Calculated properties

Calculations on the reaction Y-O + NH3 → Y-NH2 + H-O of one molecule with one Y-O bond in non-crystalline Y₂O₃ (transition structure for attack on a 2.19 Å bond picked for a low-energy TS, target Y 6-fold coordinated by O, leaving O 3-fold by Y at 113° and 124° to the bond) with r2SCAN+rVV10 (remark: a learned potential made the glass; other bonds change too; the attacked bond doesn't fully break) yield a Bader atomic charge Q of the attacked yttrium centre of 2.19 e, a Bader charge q(O) of the leaving atom of -1.43 e, a net Bader charge on the reacting molecule's N of -1.44 e and a Bader charge on the transferred H atom of 0.57 e.